compound & symmetry & theory & remark & highest-frequency Γ mode without LO–TO splitting [cm⁻¹] \\
\hline
WPtNi2 & I-4m2 & MACE-MPA-0 (machine-learned potential) & without LO-TO splitting & 234 \\